Calculated properties

With DFT (PBEsol), we obtain for the (010) surface of CoNiSi2 [P21, no. 4] (non-spin-polarized) a γ_surf of 1.6 J/m². With r2SCAN+rVV10, we obtain for the (130) surface of K2ZnSe2 [Ibam] a γ_surf of 0.3 J/m². Calculations on Ti4Fe7Si [P-3m1, no. 164] with DFT (r2SCAN) yield a theoretical bandgap energy of 0.0 eV. Calculations on LaY10Ta4TcO28 [P2] with DFT (r2SCAN) yield a volume per atom of 13 Å^3/atom.